Calculated properties

formula & symmetry & theory & remark & formation energy [eV/atom] \\
\hline
ordered Cd$_{0.25}$Zn$_{0.75}$O & Pm & MACE-MPA-0 (machine-learned potential) & - & -1.44 \\
Hf2ZrTiO8 & P1 & r²SCAN & doubtful: it includes the strain energy of another functional's geometry & -3.73 \\
Sr$_2$ZrTiO$_6$ & P4/mmm & PBE & doubtful & -3.20 \\
PdNiSi$_2$ & P2$_1$/m & LDA & doubtful: it includes the strain energy of another functional's geometry & -0.59 \\
Cs2NiBi2 & Cmcm & PBE & - & -0.23 \\
La2NiIn5Ga5 & I-4m2 & PBE & - & -0.29 \\
ScGaO$_3$ & R$\bar{3}$ & PBEsol & doubtful: it includes the strain energy of another functional's geometry & -2.74 \\
ordered Sn$_{0.4}$Si$_{0.1}$Ge$_{0.5}$ & R3m & PBEsol & - & 0.10 \\
Sr2NbTiO6 & I4/m & optB88-vdW & doubtful: it includes the strain energy of another functional's geometry & -3.31 \\
FePt2Ni2 & Imm2 & PBEsol & - & -0.08 \\
CoPdGeSi & Pmn2$_1$ & PBEsol & - & -0.46 \\
SnGeSiO$_6$ & Cc & r²SCAN & - & -2.20 \\
In$_3$Ga$_2$N$_3$As$_2$ & Imm2 & PET-OMAD-S (machine-learned potential) & - & -0.04 \\
Sc$_2$BC$_2$ & I4/mmm & SevenNet-0 (machine-learned potential) & - & -0.65 \\
CoPt$_5$GeSi$_5$ & Pm & r²SCAN & - & -0.52 \\
ZrSnTe$_4$ & P2/m & MACE-MPA-0 (machine-learned potential) & doubtful: it includes the strain energy of another functional's geometry & -0.49 \\